Calculated properties

a regular O atom (as a self-trapping site) near the interface of amorphous HfO2 on amorphous In3GaZn2O8 (distance to interface 2 = 6.2 Å, in a-HfO2, Hf coordination number 2) was studied in HISS (remark: one site in one model; the same calculation in HSE06 missed its lab check), where its effective electron correlation energy, U_eff, of the defect in charge state +1 equals -0.59 eV.